Simulation summary

1. V2O3(SeO4)2 (C2/c, #15), S on the O site, at (0.1, 0.11, 0.62), Wyckoff 8f: r2SCAN with HSE06 band edges (remark: further charges may be stable) emission FWHM at 300 K for electron capture in charge state +1 0.54 eV
2. CdBeS2 (Pna21, #33), S interstitial: r2SCAN with HSE06 band edges emission linewidth at 300 K for hole capture by the -2 charge state 0.49 eV
3. sinoite (disilicon dinitride oxide), P on the O site: r2SCAN with HSE06 band edges emission FWHM at 300 K for electron capture in charge state 0 0.66 eV
4. SnSiSe3 (P21/c, #14), Si interstitial: r2SCAN+rVV10 with HSE06 band edges (remark: further charges may be stable) emission FWHM at 300 K for electron capture in charge state +2 0.43 eV